compound, symmetry, theory, result
cubic Mg-Pt-Cu-Al compound MgPtCuAl, F-43m, r²SCAN, C11 166 GPa; C12 123 GPa; C44 86.6 GPa
Ta2Ni3Ru3, Pmmm, r²SCAN, C44 174 GPa; C55 170 GPa; C66 167 GPa
GdPd2Ga, Pnma, r²SCAN, C44 32.5 GPa; C55 45.1 GPa; C66 40.2 GPa
orthorhombic rhodium telluride Rh3Te2, Cmcm, r²SCAN, C44 66.1 GPa; C55 63.2 GPa; C66 51.5 GPa
monoclinic magnesium scandium niobium nitride Mg2ScNb3N6, C2/m, r²SCAN, C11 452 GPa; C12 129 GPa; C13 135 GPa; C22 444 GPa; C23 133 GPa; C33 448 GPa
orthorhombic Ca-Ir-Al compound CaIrAl4, Pmma, r²SCAN, C11 143 GPa; C12 73.0 GPa; C13 48.5 GPa; C22 162 GPa; C23 53.0 GPa; C33 144 GPa
tetragonal copper indium phosphide Cu5InP, P4/mmm, r²SCAN, C11 193 GPa; C12 86.7 GPa; C13 103 GPa; C33 176 GPa; C44 50.0 GPa; C66 44.4 GPa
NaSnP, P63mc, r2SCAN+rVV10, C11 90.2 GPa; C12 21.1 GPa; C13 17.2 GPa; C33 46.5 GPa; C44 15.6 GPa
monoclinic silver aluminum chromium sulfide Ag2AlCr2S6, C2/m, r²SCAN, C46 1.7 GPa
cubic Mg-Al compound Mg13Al14, Im-3m, r²SCAN, C11 55.0 GPa; C12 55.1 GPa; C44 48.0 GPa
Ag2TeO3, P21/c, r²SCAN, C11 57.6 GPa; C12 37.0 GPa; C13 30.7 GPa; C22 43.1 GPa; C23 33.7 GPa; C33 44.6 GPa
orthorhombic barium zinc tin sulfide Ba2ZnSnS5, Cmc21, r2SCAN+rVV10, C11 95.8 GPa; C12 27.9 GPa; C13 33.3 GPa; C22 58.5 GPa; C23 38.2 GPa; C33 64.7 GPa